Calculations on GaIn5PAs5 [Cm, No. 8] with r2SCAN meta-GGA yield an energy of mixing from Ga6PAs5 and In6PAs5 in the Cm structure of 8.538 meV/atom.

With HSE06 hybrid DFT, we obtain for the (110) surface of Nb2W2Mo [Fmm2] (9.1 Å film) (remark: doubtful: it includes the strain energy of another functional's geometry) a surface energy of 3.29 J/m².